Compound & Space group & System & Functional & Peak τ-scaled power factor σS²/τ at room temperature [×10¹⁰ W/(m K² s)] & Peak τ-scaled power factor σS²/τ at 600 K [×10¹⁰ W/(m K² s)] & Peak τ-scaled power factor σS²/τ at 900 K [×10¹⁰ W/(m K² s)] \\
\hline
SrNb6O16 & Amm2 & electrons & HSE06 + spin-orbit coupling & 13 & 24 & 36 \\
La₃SbO₇ & Cmcm, no. 63 & electron transport & HSE06 + spin-orbit coupling & 3.1 & 8.4 & 15 \\
Sc₃IrO₆ & R3̄, no. 148 & electron transport & HSE06 + spin-orbit coupling & 16 & 18 & 18 \\
Sr₂C₃ & Fdd2, no. 43 & hole-type charge carriers & HSE06 + spin-orbit coupling & 9.4 & 22 & 32 \\